Relaxed structures from a DFT study of these cases:
- an O vacancy with added N near the interface of monoclinic HfO2(001) on amorphous SiO2
- an O vacancy near the interface of monoclinic HfO2(001) on amorphous SiO2

They can include metastable forms and reference structures, such as a clean host or a free molecule. Learned potentials proposed many of the starting structures, and made any amorphous part.

A periodic cell (Hf50NO177Si39, charge +1), relaxed in HSE06:
267
Lattice="11.4649 0 0 0.1224 11.5557 0 0 0 26.6217" pbc="T T T"
O 10.503 1.855 0.128
O 0.528 4.105 0.073
O 2.901 8.667 0.107
O 7.95 8.848 0.105
O 3.461 11.346 0.117
O 1.21 6.761 0.228
O 6.169 4.167 0.322
O 2.793 2.323 0.529
O 9.628 5.329 0.521
O 0.608 9.33 0.527
O 7.471 0.28 0.631
Hf 5.707 11.42 0.662
O 5.483 7.032 0.77
Hf 3.573 6.803 0.937
Hf 10.014 9.037 0.974
Hf 0.795 2.258 1.235
Hf 7.768 4.514 1.261
Hf 9.136 0.813 1.419
Hf 4.733 3.212 1.392
Hf 0.142 5.615 1.589
Hf 2.423 10.118 1.571
Hf 6.838 8.026 1.684
O 1.216 0.342 1.808
O 8.323 2.713 1.834
O 3.627 4.931 1.774
O 5.856 9.758 1.896
O 10.649 7.381 2.021
O 5.482 1.48 2.376
O 10.143 10.719 2.421
O 7.758 6.197 2.479
O 0.922 3.805 2.556
O 3.299 8.377 2.589
O 8.633 8.698 2.729
O 10.841 1.772 2.763
O 6.314 4.052 2.841
O 3.861 10.984 2.819
O 1.673 6.294 2.855
O 3.548 2.876 3.238
O 10.335 5.142 3.234
O 8.157 0.587 3.296
O 1.257 9.758 3.288
O 5.909 7.616 3.508
Hf 0.235 0.024 3.667
Hf 7.16 2.321 3.688
Hf 2.642 4.649 3.701
Hf 9.517 6.998 3.715
Hf 4.854 9.377 3.762
Hf 3.988 1.082 4.037
Hf 1.79 7.96 4.146
Hf 8.685 10.333 4.106
Hf 10.883 3.385 4.16
Hf 6.333 5.722 4.177
O 1.958 0.797 4.453
O 8.876 3.068 4.522
O 4.338 5.43 4.496
O 6.673 10.074 4.469
O 11.246 7.586 4.599
O 5.876 1.348 5.047
O 1.326 3.67 5.113
O 8.233 5.968 5.127
O 10.566 10.583 5.075
O 3.661 8.284 5.183
O 11.181 1.5 5.369
O 6.62 3.807 5.396
O 2.091 6.115 5.449
O 8.976 8.426 5.384
O 4.398 10.748 5.384
O 3.618 2.082 5.914
O 1.389 9.032 5.943
O 8.305 11.345 5.934
O 10.522 4.436 5.959
O 5.981 6.627 6.067
Hf 1.625 1.769 6.298
Hf 8.508 4.087 6.333
Hf 6.306 11.021 6.297
Hf 3.958 6.396 6.388
Hf 10.88 8.67 6.355
Hf 9.931 0.446 6.724
Hf 5.333 2.788 6.722
Hf 0.794 5.097 6.789
Hf 7.726 7.398 6.779
Hf 3.128 9.697 6.768
O 9.013 2.275 7.149
O 4.362 4.555 7.147
O 6.734 9.177 7.104
O 2.205 11.507 7.136
O 11.375 6.913 7.278
O 6.222 1.099 7.669
O 1.67 3.393 7.713
O 10.913 10.319 7.686
O 8.61 5.706 7.765
O 4.021 8.009 7.788
O 0.131 1.31 7.995
O 7.059 3.665 7.982
O 9.386 8.237 8.046
O 4.809 10.578 7.985
O 2.479 5.961 8.092
O 8.838 0.114 8.525
O 4.285 2.457 8.579
O 11.173 4.738 8.618
O 2.025 9.337 8.559
O 6.706 7.099 8.673
Hf 7.925 1.896 8.886
Hf 5.723 8.88 8.929
Hf 1.133 11.168 8.943
Hf 3.332 4.238 8.985
Hf 10.289 6.557 9.068
Hf 4.693 0.636 9.343
Hf 0.156 2.912 9.366
Hf 7.181 5.264 9.368
Hf 9.423 9.877 9.375
Hf 2.517 7.6 9.463
O 7.43 9.605 9.733
O 2.731 0.252 9.845
O 5.155 4.964 9.789
O 9.628 2.455 9.9
O 0.596 7.076 10.006
O 6.566 0.943 10.259
O 1.981 3.269 10.29
O 11.293 10.19 10.253
O 9.011 5.418 10.386
O 4.48 7.792 10.385
O 7.34 3.375 10.525
O 0.501 1.062 10.641
O 5.196 10.262 10.577
O 2.92 5.624 10.716
O 9.775 7.967 10.721
O 4.317 1.726 11.172
O 11.193 3.926 11.222
O 2.165 8.883 11.187
O 8.981 11.023 11.155
O 6.808 6.192 11.439
Hf 4.846 6.025 11.491
Hf 9.188 3.659 11.59
Hf 7.085 10.493 11.624
Hf 2.357 1.252 11.697
Hf 6.112 2.349 11.751
Hf 0.17 8.299 11.757
Hf 10.64 0.024 11.883
Hf 1.415 4.688 11.925
Hf 3.96 9.383 11.955
Hf 8.501 7.074 12.346
O 7.644 8.803 12.331
O 4.966 4.055 12.471
O 1.532 6.834 12.607
N 3.266 11.171 12.591
O 10.996 9.865 12.745
O 7.029 0.75 12.843
O 9.552 1.643 12.824
O 2.496 3.097 12.801
O 4.042 7.527 13.009
O 7.559 3.114 13.069
O 9.326 4.973 13.088
O 10.547 7.062 13.139
O 0.743 0.63 13.215
O 5.539 10.128 13.252
O 3.803 0.54 13.521
Si 3.755 3.803 13.536
Si 8.14 1.703 13.633
O 0.432 4.753 13.626
O 3.181 5.298 13.728
Si 2.717 6.853 13.692
Si 10.575 5.585 13.945
O 8.154 6.992 14.319
O 1.581 9.697 14.311
Si 4.946 11.111 14.394
Si 0.93 11.216 14.51
O 4.254 3.083 14.839
O 2.26 7.351 15.144
O 8.079 1.557 15.239
O 10.9 11.032 15.159
O 5.776 0.494 15.265
O 10.412 5.411 15.541
O 8.86 9.232 15.548
O 4.101 10.274 15.478
Si 1.453 8.683 15.588
O 1.794 0.253 15.668
Si 8.224 7.724 15.733
O 11.34 8.514 15.817
Si 10.308 9.769 16.005
Si 6.772 1.329 16.216
O 6.735 7.814 16.325
Si 4.582 3.381 16.406
Si 2.922 10.798 16.465
O 6.051 2.73 16.621
O 4.507 4.98 16.603
O 9.05 6.98 16.942
O 2.119 9.436 16.861
Si 10.247 5.905 17.073
O 3.427 2.675 17.265
O 4.538 7.537 17.543
O 10.264 10.221 17.531
O 7.132 0.562 17.574
O 0.159 6.588 17.583
O 3.388 0.053 17.712
Si 6.027 8.182 17.713
Si 4.14 5.988 17.833
O 6.204 9.764 17.893
O 9.974 4.735 18.199
O 2.586 5.902 18.175
Si 3.027 1.522 18.317
O 1.455 1.562 18.643
Si 6.962 10.952 18.683
Si 1.181 6.345 18.807
O 5.034 5.445 19.062
O 6.629 7.524 19.073
Si 10.019 10.506 19.087
O 8.409 10.575 19.325
O 10.652 0.322 19.462
O 3.967 1.734 19.601
Si 10.67 4.356 19.649
O 0.604 5.16 19.731
O 1.331 7.685 19.672
Si 0.325 1.41 19.802
O 5.91 11.36 19.83
O 10.987 2.798 19.859
Si 6.108 6.269 19.941
O 10.713 9.328 19.958
O 7.355 5.336 20.294
O 1.776 10.117 20.448
Si 0.709 8.891 20.52
Si 4.79 0.789 20.625
O 9.768 4.783 20.919
O 1.124 0.994 21.171
O 5.359 6.71 21.317
O 3.633 0.021 21.495
O 5.814 1.701 21.46
Si 8.306 4.959 21.541
Si 2.158 11.246 21.56
O 5.195 4.149 21.997
O 0.553 8.471 22.079
O 7.728 3.559 22.172
Si 6.228 2.958 22.36
Si 5.004 5.675 22.507
O 8.288 6.183 22.629
O 1.709 10.624 23.01
O 3.531 5.816 23.094
Si 0.757 9.345 23.42
O 5.995 5.896 23.765
O 6.042 2.41 23.881
Si 7.406 6.624 23.932
O 10.79 9.823 23.974
O 7.148 8.187 24.226
O 10.147 0.714 24.351
O 11.24 2.999 24.44
O 1.732 4.663 24.396
O 8.296 10.43 24.505
O 3.517 1.441 24.605
Si 3.24 5.175 24.559
O 1.36 8.436 24.612
O 10.739 5.523 24.769
Si 9.821 10.78 24.814
Si 4.808 2.424 24.896
O 4.179 3.898 24.926
Si 0.344 4.37 25.081
Si 11.1 1.628 25.229
O 8.164 6.04 25.246
Si 7.293 9.418 25.284
O 1.133 1.097 25.713
O 3.478 6.224 25.707
O 5.963 10.202 25.715
Si 9.687 6.229 25.763
Si 2.77 1.113 26.003
O 10.153 7.73 26.024
Si 1.403 8.241 26.206
O 5.215 1.838 26.374
O 9.983 10.78 26.434

A periodic cell (Hf50NO177Si39, charge +1), relaxed in HSE06:
267
Lattice="11.4649 0 0 0.1224 11.5557 0 0 0 26.6217" pbc="T T T"
O 10.505 1.865 0.135
O 0.535 4.111 0.079
O 2.903 8.668 0.102
O 7.953 8.856 0.108
O 3.462 11.348 0.119
O 1.207 6.767 0.222
O 6.169 4.168 0.327
O 2.794 2.326 0.541
O 9.632 5.333 0.526
O 0.611 9.337 0.518
O 7.471 0.284 0.638
Hf 5.708 11.424 0.668
O 5.482 7.034 0.776
Hf 3.571 6.804 0.942
Hf 10.019 9.041 0.975
Hf 0.797 2.263 1.243
Hf 7.77 4.517 1.262
Hf 9.14 0.816 1.422
Hf 4.738 3.216 1.406
Hf 0.147 5.62 1.592
Hf 2.425 10.121 1.567
Hf 6.842 8.027 1.683
O 1.222 0.348 1.814
O 8.325 2.715 1.834
O 3.631 4.931 1.783
O 5.857 9.758 1.895
O 10.657 7.387 2.022
O 5.487 1.482 2.386
O 10.15 10.722 2.426
O 7.763 6.199 2.479
O 0.931 3.807 2.568
O 3.303 8.383 2.583
O 8.639 8.7 2.728
O 10.847 1.775 2.769
O 6.32 4.055 2.843
O 1.684 6.297 2.849
O 3.865 10.991 2.819
O 10.345 5.146 3.235
O 8.166 0.591 3.301
O 3.559 2.88 3.264
O 1.26 9.759 3.282
O 5.914 7.619 3.509
Hf 0.246 0.029 3.672
Hf 7.168 2.324 3.69
Hf 2.644 4.651 3.713
Hf 9.523 7 3.715
Hf 4.856 9.378 3.757
Hf 3.994 1.081 4.052
Hf 1.791 7.961 4.141
Hf 8.7 10.334 4.105
Hf 10.895 3.388 4.17
Hf 6.337 5.728 4.178
O 1.968 0.795 4.469
O 8.883 3.083 4.517
O 4.344 5.431 4.501
O 6.682 10.076 4.461
O 11.25 7.584 4.601
O 5.885 1.353 5.052
O 1.339 3.663 5.137
O 8.239 5.973 5.129
O 10.578 10.583 5.079
O 3.661 8.28 5.174
O 11.19 1.5 5.369
O 6.626 3.814 5.396
O 2.095 6.112 5.449
O 8.983 8.43 5.384
O 4.407 10.742 5.381
O 1.391 9.031 5.928
O 8.317 11.345 5.931
O 3.633 2.061 5.96
O 10.531 4.448 5.958
O 5.986 6.629 6.068
Hf 1.631 1.749 6.324
Hf 8.518 4.104 6.329
Hf 6.32 11.018 6.278
Hf 3.961 6.403 6.389
Hf 10.887 8.663 6.36
Hf 9.952 0.442 6.727
Hf 5.349 2.81 6.727
Hf 0.807 5.088 6.807
Hf 7.73 7.407 6.783
Hf 3.123 9.688 6.76
O 9.028 2.282 7.125
O 6.74 9.188 7.107
O 2.199 11.479 7.14
O 4.367 4.559 7.156
O 11.385 6.909 7.284
O 6.245 1.102 7.662
O 10.923 10.313 7.695
O 1.702 3.381 7.754
O 8.607 5.714 7.773
O 4.036 8.016 7.775
O 0.136 1.309 7.992
O 7.069 3.682 7.977
O 9.389 8.235 8.042
O 4.817 10.598 7.986
O 2.485 5.955 8.093
O 8.844 0.12 8.521
O 1.997 9.285 8.529
O 11.173 4.721 8.612
O 4.388 2.506 8.654
O 6.705 7.119 8.67
Hf 7.979 1.933 8.87
Hf 5.706 8.882 8.928
Hf 3.363 4.257 9.009
Hf 1.131 11.105 8.976
Hf 10.282 6.543 9.065
Hf 4.866 0.655 9.297
Hf 0.197 2.891 9.37
Hf 7.157 5.285 9.382
Hf 9.405 9.876 9.373
Hf 2.488 7.582 9.483
O 2.78 0.564 9.69
O 5.141 5.061 9.798
O 7.418 9.573 9.763
O 9.649 2.486 9.884
O 0.579 7.006 10.024
O 6.652 0.981 10.228
O 11.253 10.171 10.248
O 2.042 3.219 10.359
O 8.995 5.428 10.409
O 4.447 7.886 10.385
O 7.354 3.41 10.511
O 0.459 1.14 10.641
O 5.215 10.354 10.567
N 2.565 10.999 10.607
O 2.915 5.641 10.716
O 9.766 7.936 10.719
O 11.214 3.961 11.209
O 2.092 8.726 11.237
O 9.001 11.004 11.158
O 4.381 1.583 11.277
Hf 4.807 6.143 11.531
O 6.778 6.242 11.463
Hf 9.209 3.679 11.568
Hf 2.356 1.305 11.674
Hf 6.162 2.35 11.741
Hf 7.107 10.445 11.655
Hf 0.137 8.234 11.774
Hf 3.782 9.695 11.845
Hf 1.414 4.707 11.943
Hf 10.797 11.536 11.866
O 5.033 4.025 12.402
Hf 8.497 7.049 12.37
O 7.76 8.818 12.407
O 1.506 6.78 12.663
O 7.078 0.723 12.776
O 2.533 3.154 12.842
O 11.055 9.835 12.759
O 9.623 1.576 12.852
O 3.98 7.753 12.921
O 7.627 3.071 13.039
O 0.885 0.559 13.14
O 9.347 4.935 13.107
O 3.59 11.485 13.144
O 10.541 7.024 13.171
O 5.561 10.108 13.168
Si 3.831 3.871 13.481
Si 8.184 1.643 13.593
O 3.436 5.448 13.559
Si 2.769 6.951 13.636
O 0.454 4.711 13.663
Si 10.589 5.543 13.971
Si 4.803 11.09 14.21
O 8.138 6.951 14.34
O 1.714 9.692 14.265
Si 1.037 11.203 14.48
O 4.224 3.162 14.816
O 5.547 0.694 14.948
O 2.347 7.345 15.134
O 11.009 11.025 15.127
O 8.003 1.461 15.182
O 8.943 9.212 15.492
O 4.188 10.303 15.481
O 1.891 0.265 15.631
O 10.401 5.371 15.562
Si 1.549 8.684 15.562
Si 8.248 7.734 15.724
O 11.434 8.516 15.768
Si 6.613 1.286 16.042
Si 10.386 9.758 15.957
O 6.769 7.889 16.328
Si 4.551 3.389 16.388
Si 3.002 10.811 16.462
O 6.006 2.703 16.563
O 4.496 4.977 16.622
O 2.186 9.452 16.838
O 9.065 6.994 16.94
Si 10.239 5.896 17.082
O 3.389 2.679 17.234
O 6.916 0.42 17.348
O 4.546 7.491 17.541
O 10.324 10.207 17.484
O 0.158 6.573 17.574
O 3.417 0.073 17.725
Si 6.026 8.136 17.723
Si 4.126 5.961 17.862
O 6.076 9.702 18
O 9.95 4.745 18.221
O 2.574 5.901 18.208
Si 3.013 1.54 18.31
O 1.438 1.551 18.62
Si 6.884 10.949 18.605
Si 1.16 6.348 18.816
O 6.664 7.435 19.042
Si 9.997 10.523 19.021
O 5.009 5.406 19.093
O 8.377 10.628 19.173
O 10.623 0.337 19.417
O 3.936 1.791 19.6
Si 10.655 4.358 19.664
O 0.585 5.168 19.746
O 1.278 7.7 19.663
Si 0.305 1.409 19.778
O 10.978 2.8 19.847
O 5.919 11.461 19.78
Si 6.113 6.221 19.946
O 10.656 9.353 19.937
O 7.346 5.275 20.31
O 1.73 10.124 20.422
Si 0.651 8.909 20.504
Si 4.767 0.828 20.604
O 9.766 4.769 20.947
O 1.096 0.993 21.15
O 5.38 6.705 21.318
O 3.611 0.02 21.442
O 5.773 1.711 21.487
Si 2.137 11.246 21.531
Si 8.301 4.934 21.564
O 5.205 4.158 22.025
O 0.504 8.493 22.066
O 7.732 3.535 22.203
Si 6.223 2.955 22.386
Si 5.009 5.687 22.519
O 8.274 6.17 22.636
O 1.705 10.624 22.986
O 3.531 5.828 23.096
Si 0.747 9.354 23.411
O 5.985 5.92 23.786
O 6.046 2.406 23.905
Si 7.405 6.631 23.942
O 10.791 9.839 23.985
O 7.163 8.198 24.227
O 10.145 0.728 24.358
O 11.245 3.007 24.445
O 1.733 4.673 24.396
O 8.295 10.446 24.512
O 3.515 1.448 24.613
Si 3.241 5.182 24.56
O 1.358 8.442 24.6
O 10.738 5.528 24.773
Si 9.82 10.795 24.822
Si 4.804 2.429 24.909
O 4.178 3.904 24.925
Si 0.347 4.379 25.086
Si 11.101 1.639 25.236
O 8.163 6.045 25.255
Si 7.296 9.428 25.287
O 1.133 1.103 25.721
O 3.479 6.227 25.711
O 5.964 10.208 25.718
Si 9.688 6.234 25.769
Si 2.77 1.118 26.013
O 10.152 7.736 26.026
Si 1.405 8.246 26.196
O 5.209 1.842 26.387
O 9.983 10.791 26.442

A periodic cell (Hf50NO177Si39, net moment 1 μB), relaxed in HSE06:
267
Lattice="11.4649 0 0 0.1224 11.5557 0 0 0 26.6217" pbc="T T T"
O 10.5 1.843 0.121
O 0.532 4.092 0.063
O 2.88 8.651 0.099
O 7.943 8.842 0.112
O 3.453 11.332 0.101
O 1.178 6.75 0.215
O 6.162 4.156 0.317
O 2.783 2.307 0.518
O 9.64 5.309 0.535
O 0.592 9.322 0.514
O 7.457 0.271 0.629
Hf 5.692 11.413 0.679
O 5.454 7.025 0.774
Hf 3.544 6.791 0.96
Hf 10.003 9.026 0.979
Hf 0.789 2.244 1.232
Hf 7.76 4.498 1.257
Hf 9.126 0.8 1.416
Hf 4.728 3.199 1.393
Hf 0.133 5.599 1.592
Hf 2.41 10.108 1.559
Hf 6.824 8.003 1.683
O 1.204 0.329 1.795
O 8.317 2.699 1.826
O 3.621 4.91 1.77
O 5.856 9.742 1.894
O 10.636 7.367 2.016
O 5.474 1.461 2.368
O 10.132 10.703 2.409
O 7.75 6.178 2.473
O 0.911 3.79 2.552
O 3.29 8.369 2.577
O 8.621 8.679 2.724
O 10.83 1.756 2.753
O 6.308 4.03 2.834
O 1.686 6.283 2.826
O 3.859 10.971 2.794
O 3.537 2.857 3.227
O 10.334 5.129 3.24
O 8.148 0.57 3.291
O 1.248 9.744 3.272
O 5.896 7.593 3.502
Hf 0.222 0.01 3.663
Hf 7.152 2.304 3.695
Hf 2.628 4.627 3.7
Hf 9.501 6.982 3.717
Hf 4.843 9.36 3.754
Hf 3.977 1.063 4.035
Hf 1.778 7.945 4.138
Hf 8.673 10.312 4.104
Hf 10.866 3.365 4.167
Hf 6.322 5.7 4.183
O 1.945 0.778 4.439
O 8.864 3.049 4.519
O 4.327 5.399 4.487
O 6.662 10.046 4.462
O 11.237 7.569 4.577
O 5.866 1.327 5.039
O 1.314 3.649 5.109
O 8.224 5.943 5.126
O 10.552 10.567 5.056
O 3.65 8.261 5.168
O 11.167 1.48 5.351
O 6.612 3.786 5.392
O 2.075 6.089 5.421
O 8.963 8.397 5.374
O 4.388 10.73 5.359
O 3.602 2.067 5.896
O 1.373 9.005 5.921
O 8.29 11.312 5.929
O 10.507 4.397 5.969
O 5.965 6.597 6.058
Hf 1.607 1.75 6.296
Hf 10.863 8.637 6.345
Hf 6.294 10.971 6.3
Hf 8.489 4.066 6.354
Hf 3.938 6.367 6.381
Hf 9.914 0.432 6.721
Hf 5.324 2.756 6.721
Hf 0.781 5.081 6.794
Hf 7.71 7.357 6.796
Hf 3.12 9.667 6.756
O 8.986 2.252 7.144
O 4.367 4.536 7.145
O 6.72 9.129 7.098
O 2.196 11.481 7.107
O 11.334 6.875 7.246
O 6.213 1.06 7.658
O 1.656 3.372 7.718
O 10.895 10.292 7.654
O 8.587 5.663 7.781
O 4.009 7.973 7.771
O 4.798 10.524 7.943
O 0.124 1.293 7.963
O 7.027 3.631 7.995
O 2.465 5.941 8.046
O 9.367 8.201 8.025
O 8.833 0.094 8.513
O 4.255 2.413 8.534
O 2.013 9.303 8.515
O 11.179 4.727 8.636
O 6.677 7.043 8.68
Hf 7.914 1.882 8.908
Hf 5.681 8.813 8.943
Hf 1.109 11.118 8.903
Hf 3.33 4.213 8.969
Hf 10.253 6.531 9.073
Hf 4.706 0.594 9.299
Hf 9.39 9.842 9.349
Hf 0.164 2.9 9.382
Hf 7.118 5.213 9.44
Hf 2.509 7.57 9.461
O 7.404 9.549 9.709
O 2.73 0.145 9.818
O 5.106 4.902 9.841
O 9.646 2.44 9.88
O 0.558 7.138 9.934
O 6.573 0.857 10.239
O 11.27 10.138 10.207
O 2.037 3.162 10.31
O 8.983 5.391 10.409
O 4.424 7.748 10.395
O 7.35 3.303 10.533
O 5.148 10.221 10.524
O 0.479 1.009 10.554
O 2.842 5.601 10.617
O 9.721 7.925 10.712
O 4.316 1.623 11.068
O 8.99 10.968 11.104
O 2.13 8.961 11.158
O 11.267 3.868 11.262
O 6.73 6.129 11.496
Hf 2.335 1.249 11.561
Hf 9.224 3.634 11.593
Hf 4.729 5.921 11.608
Hf 7.083 10.458 11.601
Hf 0.125 8.283 11.716
Hf 6.135 2.203 11.813
Hf 10.753 11.544 11.821
Hf 3.891 9.475 11.94
Hf 1.56 4.617 12.02
O 7.588 8.758 12.342
Hf 8.437 7.026 12.372
O 5.03 3.905 12.451
O 1.495 6.905 12.533
O 10.988 9.854 12.717
O 7.246 0.678 12.795
O 9.683 1.628 12.832
O 2.551 2.938 12.832
N 3.406 11.38 12.795
O 7.656 3.062 13.032
O 4.027 7.723 12.998
O 0.82 0.545 13.086
O 9.373 4.95 13.088
O 5.547 10.433 13.064
O 3.302 5.406 13.234
O 10.505 7.081 13.16
Si 4.018 3.165 13.523
O 4.825 1.703 13.583
Si 8.259 1.674 13.631
Si 2.732 6.888 13.571
O 0.501 4.821 13.652
Si 10.602 5.6 13.939
Si 4.861 11.547 14.089
O 1.629 9.743 14.233
O 8.086 6.941 14.347
Si 0.888 11.218 14.444
O 3.879 3.609 15.023
O 2.3 7.351 15.058
O 10.849 11.007 15.052
O 5.959 0.297 15.2
O 8.147 1.595 15.238
O 3.994 10.759 15.23
O 10.417 5.394 15.534
Si 1.568 8.723 15.519
O 8.924 9.144 15.546
O 1.611 0.35 15.656
Si 8.209 7.68 15.755
O 11.464 8.567 15.834
Si 10.348 9.752 15.97
Si 6.763 1.313 16.112
O 5.963 2.717 16.387
O 6.747 7.839 16.397
Si 2.898 10.995 16.355
Si 4.575 3.545 16.466
O 2.299 9.518 16.73
O 4.758 5.095 16.856
O 9.024 6.915 16.959
Si 10.239 5.864 17.068
O 3.472 2.858 17.413
O 10.296 10.267 17.482
O 3.337 0.211 17.643
O 7.098 0.698 17.573
O 0.129 6.581 17.583
O 4.54 7.656 17.639
Si 6.042 8.274 17.765
O 6.225 9.858 17.877
Si 4.162 6.11 17.962
O 2.581 5.965 18.135
O 9.989 4.693 18.203
Si 3.027 1.638 18.349
Si 6.975 11.059 18.649
O 1.455 1.694 18.677
Si 1.17 6.358 18.789
Si 10.038 10.562 19.034
O 6.627 7.654 19.159
O 4.905 5.668 19.323
O 8.432 10.67 19.269
O 10.694 0.36 19.424
O 3.943 1.744 19.66
Si 10.674 4.369 19.669
O 0.618 5.163 19.722
O 1.3 7.7 19.657
Si 0.338 1.454 19.826
O 5.941 11.417 19.837
O 10.708 9.376 19.922
O 10.97 2.819 19.961
Si 6.111 6.427 20.068
O 7.344 5.435 20.324
O 1.78 10.118 20.444
Si 0.689 8.913 20.499
Si 4.792 0.799 20.648
O 9.761 4.85 20.916
O 1.141 0.992 21.179
O 5.787 1.731 21.499
Si 8.3 4.999 21.548
O 5.476 6.844 21.509
O 3.771 11.55 21.51
Si 2.169 11.238 21.56
O 5.215 4.214 22.007
O 7.729 3.579 22.143
O 0.519 8.487 22.058
Si 6.224 3 22.368
Si 5.032 5.718 22.584
O 8.278 6.175 22.687
O 1.707 10.613 23.006
O 3.539 5.845 23.123
Si 0.742 9.341 23.409
O 6.046 2.463 23.895
O 5.994 5.849 23.877
Si 7.395 6.608 23.991
O 10.78 9.823 23.969
O 10.13 0.709 24.348
O 7.13 8.173 24.253
O 11.237 2.988 24.432
O 1.71 4.674 24.371
O 8.283 10.418 24.504
O 3.523 1.434 24.595
Si 3.218 5.176 24.57
O 1.34 8.422 24.598
O 10.716 5.505 24.769
Si 9.807 10.774 24.813
Si 4.802 2.43 24.9
O 4.142 3.891 24.935
Si 0.335 4.361 25.075
Si 11.095 1.617 25.222
O 8.154 6.033 25.306
Si 7.28 9.415 25.297
O 1.129 1.08 25.69
O 3.445 6.212 25.728
O 5.95 10.199 25.722
Si 9.689 6.218 25.783
Si 2.765 1.101 25.99
O 10.147 7.723 26.02
Si 1.383 8.228 26.195
O 5.208 1.832 26.372
O 9.97 10.771 26.431
